r²SCAN with HSE06 band edges predicts that a chlorine atom occupying an oxygen lattice site in BaO5Ti2 (Pnma, No. 62) (site 4c at 0.1 0.25 0.92, in the growth that favours it most) (remark: further charges may be stable) has a formation energy with Fermi level in mid gap of -0.21 eV.